Calculated properties

| compound | space group | system | functional | result |
|---|---|---|---|---|
| high-pressure delta-V2O5 | - | V 2p core level, reference: vanadium, in space group 229 | r2SCAN | core-electron binding energy (CEBE) measured from the VB top 514.67 eV; core-level ΔEb 2.57 eV; core-level shift in the initial-state approximation 1.30 eV; final-state contribution to the core-level shift 1.27 eV |
| ordered ZnSe0.875S0.125 | #216 | Zn 2p core level, reference: zinc, in space group 194 | r2SCAN | core-electron binding energy (CEBE) measured from the VB top 1021.19 eV; core-level ΔEb -0.61 eV; core-level shift in the initial-state approximation -1.76 eV; final-state contribution to the core-level shift 1.15 eV |
| CdP2 | Pna21 | P 2p core level, reference: CoP, in space group 62 | r2SCAN | core-electron binding energy (CEBE) measured from the VB top 128.47 eV; core-level ΔEb -1.03 eV; core-level shift in the initial-state approximation -1.52 eV; final-state contribution to the core-level shift 0.49 eV |
| CaMoO4 | #12 | Ca 2p core level, reference: calcium, in space group 225 | r2SCAN | core-electron binding energy (CEBE) measured from the VB top 343.89 eV; core-level ΔEb -2.31 eV; core-level shift in the initial-state approximation -5.31 eV; final-state contribution to the core-level shift 3.00 eV |
| RuIn3 | #136 | In 3d5/2 core level | HSE06 | core-electron binding energy (CEBE) measured from the VB top 441.16 eV |
| rock-salt BaTe | Fm-3m | Te 3d5/2 core level | HSE06 | core-electron binding energy (CEBE) measured from the VB top 568.02 eV |
| KInO | #12 | K 2p core level, reference: potassium, in space group 229 | r2SCAN | core-electron binding energy (CEBE) measured from the VB top 293.58 eV; core-level ΔEb -1.02 eV; core-level shift in the initial-state approximation -1.62 eV; final-state contribution to the core-level shift 0.60 eV |
| wolframite-type InNbO4 | - | Nb 3d5/2 core level | HSE06 | core-electron binding energy (CEBE) measured from the VB top 202.87 eV |